DFT results

Σ53 (720)[001] symmetric tilt grain boundary in diamond-cubic Si
functional: r²SCAN
minimum Si-Si distance: 2.29 angstrom